Formula & Space group & Functional & Remark & Excess enthalpy over a mechanical mixture of Cm Cd₃Hg₂Se₂Te₃ and Cm Zn₃Hg₂Se₂Te₃ [meV/atom] \\
\hline
ZnCd₂Hg₂Se₂Te₃ & Cm & OFR2 & doubtful: it includes the strain energy of another functional's geometry & 2.857 \\